Computed values

manganese silicide Mn3Si [Pmmn], (001) surface plane, d_slab = 4.2 Å by HSE06 => calculated electronic band gap 0.00 eV; vs experiment: bulk Mn3Si (Fm-3m): band gap = 0 eV (metallic, no gap)
RaPo3 [P4/mbm] by PBEsol => electron effective mass 0.15 m0